First-principles data

- AlMe3 adsorbed on amorphous InGaZnO4 with 6.9 OH per nm², associative (non-dissociative) adsorption at 0.86 nm⁻²: ωB97M-V//r2SCAN+rVV10 (remark: not checked against measurements; one small patch, and a learned potential made the glass; counts from the monomer, though the vapour can be largely dimers; the surface is metastable, as it has a lower form; at best metastable, as a reacted form is lower in r2SCAN+rVV10) binding energy to the surface (negative if bound) -1.78 eV
- a-SiO2 (4.1 OH/nm²), C atom (in a molecule with no bond to the surface; bonded to 3 H and N; one of 10 alike) of intact adsorbed Ta(NMe2)5, surface coverage 0.69 nm⁻²: r2SCAN ΔSCF on r2SCAN+rVV10 geometries (remark: not checked against measurements; one small patch, and a learned potential made the glass; the surface is metastable, as it has a lower form; at best metastable, as a reacted form is lower) core-level C 1s binding-energy shift (relative to C bonded to 3 H and N in gaseous Ta(NMe2)5) -0.05 eV, initial-state part of the C 1s shift (relative to C bonded to 3 H and N in gaseous Ta(NMe2)5) 0.54 eV, final-state (screening) part of the C 1s shift (relative to C bonded to 3 H and N in gaseous Ta(NMe2)5) -0.59 eV
- CoSi2(111) without adsorbates, its outer trilayer consisting of one Co plane between two Si planes, surface Si atom (bonded to 3 Co and Si, and to N of the adsorbate; 0.1 Å above the adsorbate-free surface's top heavy atom) beside intact adsorbed N2O, surface coverage 0.91 nm⁻²: r2SCAN ΔSCF on r2SCAN+rVV10 geometries (remark: its lab check passed, but had no case like this; at best metastable, as a reacted form is lower) Si 2p3/2 core-electron binding energy (CEBE) from E_F on a scale anchored to one measured line 99.51 eV, binding energy offset of the silicon 2p3/2 photoemission peak from the substrate's own peak 0.12 eV, initial-state term of ΔE_B(Si 2p3/2) relative to the substrate line 0.16 eV, final-state term of ΔE_B(Si 2p3/2) relative to the substrate peak -0.04 eV
- monoclinic ZrO2(-111) with a bridging hydroxyl coverage of 4.5 OH/nm², reaction O-H* + (O)2Zr(C5H5)(NMe2)* → (O)3Zr(C5H5)* + HNMe2 (later ligand exchange; following O-H* + ZrCp(NMe2)3 → O-Zr(C5H5)(NMe2)2* + HNMe2 and then O-H* + O-Zr(C5H5)(NMe2)2* → (O)2Zr(C5H5)(NMe2)* + HNMe2; the grafted Zr is bonded to three O of the surface), periodic surface cell, 1.33 nm²: transition-state theory on ωB97M-V//r2SCAN+rVV10 (remark: r2SCAN+rVV10 missed its lab check on barriers; the products lie above the transition state) log10 of the rate coefficient for crossing the barrier, in s⁻¹, at 100 °C -3.0, log10 of the rate coefficient for crossing the barrier, in s⁻¹, at 200 °C 0.3, log10 of the rate coefficient for crossing the barrier, in s⁻¹, at 300 °C 2.5, log10 of the rate coefficient for crossing the barrier, in s⁻¹, at 400 °C 4.0
- organosilicate glass (SiCOH) with CH2 as a quarter of its bridges (modelled as Si32C16O48H32), reaction Si-O + HF → Si-F + H-O of one molecule with one Si-O bond, at one 1.62 Å bond picked for a low product, with the attacked Si bonded to 4 O, and the leaving O to 2 Si at an angle of 162° to the bond: PBE0-D3(BJ) on r2SCAN+rVV10 geometries (remark: the same calculation in r2SCAN+rVV10 missed its lab check on reaction energies; the glass is a bond-switching model) ΔE_rxn (vs. free molecule + empty glass, negative = favourable) -0.49 eV
- Sn-substituted perovskite SrTiO3 (7 Sn on Ti sites per 8 formula units), single SQS cell, stress σ = 0, SG P-1, pseudocubic setting with a ≤ b ≤ c: PBEsol on r2SCAN+rVV10 geometries (remark: this method missed its lab check) high-frequency dielectric constant along a 4.54, ion-clamped dielectric constant along b 4.55, ε_∞ (E ∥ c) 4.55
- AlN, layered hexagonal, buckling suppressed by constraint, cation-site dopants Mg (16.7%) and Ta (8.33%), pinned to the wurtzite polymorph's (0001) surface mesh, biaxial in-plane strain of -1%, cation disorder from a single Al36Mg8Ta4N48 SQS: r2SCAN+rVV10 (remark: not checked against measurements) lattice parameter a 3.148 Å, unit-cell parameter c 4.484 Å
- CH3C(CH)CH3 adsorbed on the Ni(111) surface: rev-vdW-DF2 (remark: this method missed its lab check) reaction energy of formation from gaseous CH4 and gaseous H2 2.70 eV